Computed values

compound; case; method; remark; ionization energy [eV]
ZrSSe; isolated sheet; r²SCAN+rVV10; doubtful; 6.26